Task: estimate the PBEsol result for MnRhNiGa (No. 47).
Answer: Debye characteristic temperature from elastic data 411.2 K

Task: estimate the PBEsol result for Pd₂In (No. 12).
Answer: Debye characteristic temperature from elastic data 289.3 K